At the r²SCAN level, ScNi2 (space group Fd-3m) (+2% uniaxial strain along [001]) shows a density of states within about 0.2 eV of the Fermi level of 0.689 states/eV per atom, an energy relative to the unstrained cell of 2.229 meV/atom and a uniaxial stress, positive in tension of 2.692 GPa.

At the OFR2 level, Co₆SiGe₃ (space group Cm, no. 8) (-3.6% uniaxial strain along [001]) (remark: doubtful: the average over energy may be far from the value at the Fermi level itself, and can even change the other way) shows a density of states within about 0.2 eV of the Fermi level of 0.413 states/eV per atom.

At the r²SCAN level, Ni7Mg (space group Fm-3m) (-1% biaxial strain in the (001) plane) shows a density of states within about 0.2 eV of the Fermi level of 0.962 states/eV per atom, a spin polarisation near the Fermi level of -66.53 % and a largest spin moment on one atom of 0.748 μB.

According to HSE, CaPdAgSi₂ (space group I4̄m2, no. 119) has a density of states within about 0.2 eV of the Fermi level of 0.326 states/eV per atom.